ZB InP, Ge atom occupying an In lattice site by DD-RSH-CAM (remark: this method missed its lab check) → most positive stable charge 1 e, lowest thermodynamically stable charge state 0.00 e
interstitial N₂ molecule in a-InGaZnO of composition In:Ga:Zn = 5:1:3, averaged over sites adjacent to voids, E_F at the CBM, relative to N₂ gas by DD-PBE0 (remark: a learned potential made the glass; not checked against measurements; without dispersion) → ΔE_f (charge 0) 1.54 eV
diamond (C), Mo interstitial by r2SCAN with HSE06 band edges (remark: a lower state may be missing) → most positive stable charge 1 e, lowest thermodynamically stable charge state -1 e
OH-terminated α-cristobalite SiO₂(101) with 4.9 single Si-OH groups per nm², band of the O-H stretch of OH bonded to Hf (the 3rd highest in wavenumber of 3 such; one mode per cell) at the reacting site before the step Hf-O-H* + ZrCl4 → Hf-O-ZrCl3* + HCl (earlier: HfCl4 binds at O-H and loses Cl as HCl, then H2O replaces the grafted group's Cl with OH, releasing HCl (three times)), cell area 1.6 nm² by r2SCAN+rVV10 (remark: not checked against measurements) → per-cell infrared absorption intensity for light polarized normal to the surface 20 km/mol
the reaction CH2* + O* → CH* + OH* on Pt(111) by rev-vdW-DF2 → breaking C-H bond distance at the TS 1.34 angstrom, d_TS(H-O), forming bond 1.30 angstrom, abs(ν_imag) at the TS, rigid slab 1549 cm⁻¹, Bader charge on the adsorbate in the transition state (net) -0.63 e, ZPE difference between transition state and initial state -0.15 eV
the gas-phase ligand exchange SiH3N(CH3)2 + SiH2Cl2 → SiH3Cl + SiH2ClN(CH3)2 by PW6B95-D3(BJ)//ωB97X-D3(BJ) (remark: not checked against measurements) → activation enthalpy at 298 K relative to the separated reactants on the singlet surface 32.8 kJ mol⁻¹
adsorbate-free Mo(110), surface Mo atom (bonded to 10 Mo, and to S of the adsorbate; 0.1 Å above the adsorbate-free surface's top heavy atom; one of 2 alike) beside intact adsorbed H2S, adsorbed at an areal density of 0.89/nm² by r2SCAN ΔSCF on r2SCAN+rVV10 geometries (remark: at best metastable, as a reacted form is lower) → Mo 3d5/2 BE (vs. E_F, one-point calibration to experiment) 227.73 eV, Mo 3d5/2 relative binding energy (substrate line set to zero) -0.17 eV, initial-state component of the Mo 3d5/2 binding energy shift with respect to the substrate line -0.06 eV, Mo 3d5/2 core-level shift from the substrate line (final-state part only) -0.11 eV
the gas-phase dissociative ionization e⁻ + Zr(SiCl3)Cl3 → Zr(SiCl3)Cl2⁺ (rearranged) + Cl + 2 e⁻ by B2GP-PLYP-D3(BJ)//ωB97X-D3(BJ) (remark: not checked against measurements) → thermochemical threshold at 0 K 11.37 eV
gas-phase DI channel e⁻ + SiF₂Br → 2e⁻ + SiF₂⁺ + Br by ωB97M-V//ωB97X-D3(BJ) (remark: not checked against measurements) → thermochemical threshold at 0 K 12.48 eV
amorphous indium-zinc oxide (1:5 In:Zn), O atom (bonded to 2 In and 2 Zn; 3.02 Å from the defect) at an O vacancy holding two H (charge 0; as two H on metals; the missing O was bonded to 3 In; nearest metals In at 2.0 Å, In at 2.3 Å, In at 2.8 Å, Zn at 3.5 Å and Zn at 3.6 Å) by HSE06 on r2SCAN geometries (remark: such values missed their lab check; a learned potential made the glass) → ¹⁷O C_Q -3.25 MHz
a-InGaZnO (In:Ga:Zn = 1:3:2), O atom (bonded to 1 In, 1 Ga and 2 Zn; 2.79 Å from the defect) at an O vacancy holding one H (charge -1; as H on metal; the missing O was bonded to 1 In, 1 Ga and 1 Zn; nearest metals Zn at 1.5 Å, Ga at 1.6 Å, In at 2.4 Å, Ga at 3.1 Å and Zn at 3.3 Å) by HSE06 on r2SCAN geometries (remark: such values missed their lab check; a learned potential made the glass; the structure isn't a minimum in HSE06; metals trap two of the electrons, and in HSE06 such forms are almost never as stable as charge +1) → ¹⁷O C_Q 1.57 MHz
wurtzite ZnO, pair made of a Zn vacancy and a Mg atom occupying a Zn lattice site, charge +1, spin 3/2, about Cs symmetry, nucleus: Mg with 4 O at 1.92 to 1.98 Å, part of the defect, 4.74 Å from the atom with the most spin by DD-PBE0 on HSE06 geometries (remark: the isotropic part lacks core polarization) → A_iso(²⁵Mg) 0.28 MHz, magnesium-25 anisotropic HFCC b defined by A∥ = a_iso + 2b -0.04 MHz
a-InGaZnO₄ obtained at a quenching rate of 270 K ps⁻¹, O atom (bonded to 1 In and 2 Ga; 3.05 Å from the defect) at an O vacancy holding one H (charge -1; as H on metal; the missing O was bonded to 1 In, 1 Ga and 2 Zn; nearest metals Zn at 1.8 Å, In at 2.0 Å, Ga at 2.2 Å, Zn at 2.3 Å and In at 3.4 Å) by LAK on r2SCAN geometries (remark: such values missed their lab check; a learned potential made the glass; it may ionize in a larger cell; metals trap two of the electrons, and in HSE06 such forms are almost never as stable as charge +1; includes a lasting rearrangement of the glass) → ¹⁷O C_Q 4.48 MHz
AlMe2Cl adsorbed on bare GaN(10-10), coverage 1.01 per nm², intact by rev-vdW-DF2//r2SCAN+rVV10 (remark: not checked against measurements; counts from the monomer, though the vapour can be largely dimers; at best metastable, as a reacted form is lower in r2SCAN+rVV10) → adsorption energy E_ads (negative = exothermic) -2.62 eV
tantalum nitride (TaN) in #187, free-standing [0001] nanowire (d = 0.62 nm), wire stoichiometry Ta₄N₄, 8 atoms in the 1D unit cell by PBEsol on rescaled r2SCAN geometries (remark: not checked against measurements; partly reconstructed from the ideal cut) → energy ΔE above the bulk crystalline phase (T = 0 K) 1.165 eV/atom, excess energy per unit nominal surface area at 0 K 2.69 J m-2
amorphous In-Ga-Zn oxide (In:Ga:Zn = 4:1:1), In atom (neighbours O at 2.13, 2.17, 2.21, 2.22, 2.23 and 2.25 Å; nearest metal Zn at 3.07 Å; 2.38 Å from the defect) at interstitial H (charge +1; as a hydroxyl; nearest metals In at 2.4 Å, In at 2.6 Å, In at 2.7 Å, Zn at 2.7 Å and In at 3.1 Å) by LAK ΔSCF on r2SCAN geometries (remark: not checked against measurements; a learned potential made the glass; without the cell's charged background, about 0.2 eV higher per unit of positive charge) → ΔE_B(In 3d) with respect to the pristine-film In average 0.34 eV
conversion of CuI(g) and CH₃(g) into Cu(g) and CH₃I(g) via abstraction by PW6B95-D3(BJ)//ωB97X-D3(BJ) (remark: the same calculation in ωB97M-V missed its lab check on transition metals' reaction enthalpies) → 298 K reaction enthalpy 29.1 kJ mol⁻¹
Al(CH₃)Cl₂_ad → Al(CH₃)Cl_ad + Cl_ad on Al-terminated γ-TiAl (110) by harmonic transition-state theory on rev-vdW-DF2 (remark: this method missed its lab check on barriers) → log10(k_1/s⁻¹), forward step, T = 200 °C 10.7, log10(k_1/s⁻¹), forward step, T = 300 °C 11.1, log10(k_1/s⁻¹), forward step, T = 400 °C 11.4, log10 k_b (s⁻¹ per site, unit coverages) at 300 °C 12.2, log10 of the probability of reaction per surface impingement from the gas at 300 °C 0.0
hydrogenated a-SiCN containing 39 atom % H (Si₃₆N₂₂C₂₈H₅₄ supercell), reaction Si-H + H2 → Si-H + H2 of one molecule with one Si-H bond, at one Si–H bond of length 1.49 Å chosen for a low saddle-point energy, with nearest neighbours 1 H, 2 N and 1 C for the attacked atom and 1 Si for the leaving atom by r2SCAN+rVV10 (remark: this method missed its lab check on reaction energies; the glass is a bond-switching model; an exchange, so it measures only a rearrangement of the glass) → Gibbs energy of reaction Δ_rG (25 °C, by-product as a free gas, all partial pressures 1 bar) 0.00 eV, Gibbs energy of reaction Δ_rG (400 °C, by-product as a free gas, all partial pressures 1 bar) 0.00 eV, Gibbs energy of reaction Δ_rG (900 °C, by-product as a free gas, all partial pressures 1 bar) 0.00 eV
gaseous CHI, name: iodomethylene by B2GP-PLYP-D3(BJ)//ωB97X-D3(BJ) (remark: a ground state's spin is unsure) → IP_vert 8.92 eV, AIE 8.46 eV
SiFI₂(ads) → SiFI(ads) + I(ads) on Si-terminated TaSi₂(101̄2) by harmonic transition-state theory on optB88-vdW//rev-vdW-DF2 (remark: the same calculation in rev-vdW-DF2 missed its lab check on barriers; the surface itself rearranges) → log10 k_b (s⁻¹ per site, unit coverages) at 300 °C 9.3
bare TiN(100) slab, full inhibitor layer of chlorotrimethylsilane (bound by SiMe3Cl → SiC3H9* + Cl*), inhibitor coverage 2.2 nm⁻² (molecules), 1.78 nm² cell by r2SCAN+rVV10 (remark: this method missed its lab check on layers' densities and losses; its electronic state is in doubt) → mean ΔE_r per molecule -0.80 eV, reaction energy of re-inserting the least stable molecule into the layer -0.59 eV
H-decorated O vacancy near the interface of amorphous Al₂O₃ on amorphous In₃GaZn₂O₈, in the amorphous In₃GaZn₂O₈, 1.3 Å away from interface 1 by HSE (remark: one site in one model; one charge is only metastable; the glass itself may hold the carrier; the passivant doesn't stay bonded at the defect; includes a wider rearrangement of the stack; this method missed its lab check) → +3/+1 CTL referenced to the VBM of amorphous In₃GaZn₂O₈ 2.67 eV
amorphous HfO₂ with 6.7×10¹⁴ OH/cm², reaction C5H9O2* + H* → tBuCOOH at a full inhibitor layer of pivalic acid (bound by tBuCOOH + OH* → C5H9O2* + H2O; 3.3 per nm²), 1.19 nm² supercell by transition-state theory on ωB97M-V//r2SCAN+rVV10 (remark: r2SCAN+rVV10 missed its lab check on layers' densities and losses; from a constrained structure, not a true saddle; one patch of a glass that a learned potential made; with estimated vibrations) → base-10 logarithm of the per-site net rate in s⁻¹ at 150 °C, assuming no competing reactions -12.2, base-10 logarithm of the per-site net rate in s⁻¹ at 250 °C, assuming no competing reactions -6.3, base-10 logarithm of the per-site net rate in s⁻¹ at 350 °C, assuming no competing reactions -2.3, base-10 logarithm of the per-site net rate in s⁻¹ at 450 °C, assuming no competing reactions 0.5
Si-N cleavage reaction in silicon nitride wet etching by aqueous OH⁻ (model cluster Si(OH)₃-N(SiH₃)₂), 3 additional explicit H₂O, etchant at 1 mol L⁻¹, associative reaction path by ωB97M-V/SMD//B3LYP-D4 (remark: this method missed its lab check; ωB97M-V's Si-N barriers are far below those from measured etch rates) → electronic part (gas phase) of the Gibbs activation barrier at 25 °C 25.5 kJ mol⁻¹, ΔΔG‡_solv (continuum model, 25 °C) 39.6 kJ mol⁻¹, ΔZPVE term in ΔG‡ (25 °C) 0.9 kJ mol⁻¹, finite-temperature enthalpy correction to the Gibbs free energy barrier (without ZPVE) at 25 °C -2.8 kJ mol⁻¹, entropic contribution (−TΔS‡) to the Gibbs free energy of activation at 25 °C 5.4 kJ mol⁻¹
Cu(100) with 3.9 I per nm² on its terrace, etch step *CuI + *I → CuI2(g) (the Cu is an adatom, and takes I from the terrace), 1.01 nm² cell by r2SCAN+rVV10 (remark: not checked against measurements) → surface reaction energy before product desorption -0.01 eV, reaction energy to the adsorbed product in its lowest form found -0.36 eV
Sn-doped rutile TiO₂ (1 Sn replacing Ti in 8 formula units), (110) thin film strained to match IrO₂ in plane, space group P1, a ≤ b in the ideal rutile setting by PBEsol on r2SCAN+rVV10 geometries (remark: this method missed its lab check) → electronic contribution to the permittivity along a 7.06, optical dielectric constant along the b axis 7.05, ε_∞ along c 7.77
2-atom platinum cluster supported on hydroxylated α-Al₂O₃(0001) bearing 15.3 bridging OH per square nanometre, non-reacted adsorption configuration by rev-vdW-DF2 (remark: the same calculation in r2SCAN+rVV10 missed its lab check) → energy of the heaped or upright form less the flat-lying form -0.89 eV
gaseous RhBr(CO)⁺, doublet, cation of: bromo(carbonyl)rhodium by ωB97X-D3(BJ) → vibrational zero-point energy 0.243 eV
Ti at the coincidence interface of Ru(0001) with N-terminated wurtzite AlN(000-1), one solute atom per 0.76 nm², matched at 4:3 surface cells, rotated by 30°, AlN strained by 0.5% and 0.5% by GGA-PBEsol (remark: not checked against measurements; an idealized interface, with no sites tried inside the AlN) → energy change on moving the solute from a substitutional site in bulk Ru to the most stable segregation site -1.81 eV
formation of BH* and hfac* from BHOC(CF₃)(CHC(CF₃)(O))* on the (111) facet of Ir, hfac: hexafluoroacetylacetonate by RPBE//rev-vdW-DF2 → intrinsic activation energy of the surface step, from the adsorbed reactant 1.00 eV
Al(N(CH₃)₂)3F* → Al(N(CH₃)₂)2F* + N(CH₃)₂* on the Al-terminated RuAl(100) surface by optB88-vdW//rev-vdW-DF2 (remark: the same calculation in rev-vdW-DF2 missed its lab check) → intrinsic activation energy of the surface step, from the adsorbed reactant 0.55 eV